Simulation summary

LDA run on Rh3Zn2Sb (P-3m1) (remark: doubtful: it includes the strain energy of another functional's geometry) finished: enthalpy of formation = -0.42 eV per atom
HSE06 run on NbIr7 (Fm-3m) (remark: doubtful: it includes the strain energy of another functional's geometry) finished: enthalpy of formation = -0.32 eV per atom
HSE06 run on Rb2Na2MgZn3As4 (Fmm2) finished: enthalpy of formation = -0.55 eV per atom
r2SCAN run on CaCu2SiS2Se2 (Fmm2) finished: enthalpy of formation = -0.92 eV per atom
PET-OMAD-S (machine-learned potential) run on WMoAl2 (Pmmm) finished: enthalpy of formation = 0.02 eV per atom
optB88-vdW run on K2TiO3 (Imm2) finished: enthalpy of formation = -2.78 eV per atom; vs experimental value: K2TiO3 (Cmcm): formation enthalpy = -1610 kJ/mol
r2SCAN+D4 run on Cu3CdZn2O6 (P3m1) finished: enthalpy of formation = -0.98 eV per atom
HSE06 run on Mg2PtO4 (Pbam) finished: enthalpy of formation = -1.82 eV per atom